DFT results

According to r²SCAN, tetragonal Co1 Cs1 O4 Rb2 in I-4m2 has a net spin moment of 0.50 μ_B/atom.